Nb4HgAlC2 [P-6m2] | r²SCAN | density of states within about 0.2 eV of the Fermi level 0.391 states/eV per atom